According to HSE06+BSE, thortveitite (Sc2Si2O7) (uniaxial strain ε = +1% along [001]) has a binding energy of the lowest Q = 0 exciton of 1.147 eV, an optical gap (lowest bright exciton) of 5.810 eV and a refractive index at 589 nm including excitonic effects of 1.871. Experimentally, unstrained Sc2Si2O7 (C2/m) has a refractive index of 1.803 (at 589 nm, greatest principal value).
According to HSE06+BSE, Cl6 N1 S2 Sb1 (Immm, orthorhombic) has a binding energy of the lowest Q = 0 exciton of 2.199 eV and an optical gap (lowest bright exciton) of 2.287 eV.